DFT results

InAs/AlAs0.125Sb0.875 on In0.75Al0.25As(001); HSE06 + spin-orbit coupling; CBM of AlAs0.125Sb0.875 relative to InAs: 1.21 eV; VBM of InAs relative to AlAs0.125Sb0.875: -0.192 eV; computed energy gap of InAs: 0.316 eV; computed energy gap of AlAs0.125Sb0.875: 1.33 eV
Zn0.0625Cd0.9375Te/Zn0.25Mg0.75Te on Zn0.375Cd0.625Te(001); HSE06 + spin-orbit coupling; CBM of Zn0.25Mg0.75Te relative to Zn0.0625Cd0.9375Te: 0.758 eV; VBM of Zn0.0625Cd0.9375Te relative to Zn0.25Mg0.75Te: 0.593 eV; computed energy gap of Zn0.0625Cd0.9375Te: 1.27 eV; computed energy gap of Zn0.25Mg0.75Te: 2.62 eV
In0.875Ga0.125As/Al0.5625Ga0.4375As0.6875Sb0.3125 on In0.375Al0.625As(001); HSE06 + spin-orbit coupling; CBM of Al0.5625Ga0.4375As0.6875Sb0.3125 relative to In0.875Ga0.125As: 1.07 eV; VBM of In0.875Ga0.125As relative to Al0.5625Ga0.4375As0.6875Sb0.3125: 0.0828 eV; computed energy gap of In0.875Ga0.125As: 0.376 eV; computed energy gap of Al0.5625Ga0.4375As0.6875Sb0.3125: 1.53 eV
In0.5Ga0.5As0.9375Sb0.0625/Al0.5Ga0.5As0.5625Sb0.4375 on InP(001); HSE06 + spin-orbit coupling; CBM of Al0.5Ga0.5As0.5625Sb0.4375 relative to In0.5Ga0.5As0.9375Sb0.0625: 0.873 eV; VBM of In0.5Ga0.5As0.9375Sb0.0625 relative to Al0.5Ga0.5As0.5625Sb0.4375: -0.0668 eV; computed energy gap of In0.5Ga0.5As0.9375Sb0.0625: 0.562 eV; computed energy gap of Al0.5Ga0.5As0.5625Sb0.4375: 1.37 eV
β-Al0.5Ga1.5O3/β-Al1.5Ga0.5O3 on β-AlGaO3(010); a dielectric-dependent hybrid + spin-orbit coupling; CBM of β-Al1.5Ga0.5O3 relative to β-Al0.5Ga1.5O3: 1.04 eV; computed energy gap of β-Al0.5Ga1.5O3: 5.67 eV; computed energy gap of β-Al1.5Ga0.5O3: 6.93 eV
GaAs0.375Sb0.625/In0.1875Al0.75Ga0.0625As on InP(001); HSE06 + spin-orbit coupling; CBM of In0.1875Al0.75Ga0.0625As relative to GaAs0.375Sb0.625: 0.224 eV; VBM of GaAs0.375Sb0.625 relative to In0.1875Al0.75Ga0.0625As: 0.844 eV; computed energy gap of GaAs0.375Sb0.625: 0.648 eV; computed energy gap of In0.1875Al0.75Ga0.0625As: 1.72 eV
Al0.0625Ga0.9375As/In0.25Al0.75P on GaAs(001); HSE06 + spin-orbit coupling; CBM of In0.25Al0.75P relative to Al0.0625Ga0.9375As: -0.116 eV; VBM of Al0.0625Ga0.9375As relative to In0.25Al0.75P: 0.791 eV; computed energy gap of Al0.0625Ga0.9375As: 1.37 eV; computed energy gap of In0.25Al0.75P: 2.05 eV
In0.375Ga0.625As/In0.5Al0.5P on In0.375Ga0.625As(001); HSE06 + spin-orbit coupling; CBM of In0.5Al0.5P relative to In0.375Ga0.625As: 0.559 eV; VBM of In0.375Ga0.625As relative to In0.5Al0.5P: 0.625 eV; computed energy gap of In0.375Ga0.625As: 0.743 eV; computed energy gap of In0.5Al0.5P: 1.93 eV
In0.75Ga0.25As/In0.1875Al0.8125As0.625Sb0.375 on In0.625Ga0.375As(001); HSE06 + spin-orbit coupling; CBM of In0.1875Al0.8125As0.625Sb0.375 relative to In0.75Ga0.25As: 1.12 eV; VBM of In0.75Ga0.25As relative to In0.1875Al0.8125As0.625Sb0.375: 0.0468 eV; computed energy gap of In0.75Ga0.25As: 0.438 eV; computed energy gap of In0.1875Al0.8125As0.625Sb0.375: 1.60 eV
CdTe/Zn0.1875Mg0.8125Te on CdTe(110); HSE06 + spin-orbit coupling; CBM of Zn0.1875Mg0.8125Te relative to CdTe: 0.736 eV; VBM of CdTe relative to Zn0.1875Mg0.8125Te: 0.492 eV; computed energy gap of CdTe: 1.27 eV; computed energy gap of Zn0.1875Mg0.8125Te: 2.49 eV
Zn0.4375Cd0.5625Se/Zn0.25Mg0.75Te on GaSb(001); HSE06 + spin-orbit coupling; CBM of Zn0.25Mg0.75Te relative to Zn0.4375Cd0.5625Se: 1.45 eV; VBM of Zn0.4375Cd0.5625Se relative to Zn0.25Mg0.75Te: -0.270 eV; computed energy gap of Zn0.4375Cd0.5625Se: 1.51 eV; computed energy gap of Zn0.25Mg0.75Te: 2.69 eV
CaZrO3/NaSbO3 on SrTiO3(001); a dielectric-dependent hybrid + spin-orbit coupling (remark: this method failed a lab check: barrier for electrons); CBM of NaSbO3 relative to CaZrO3: -3.40 eV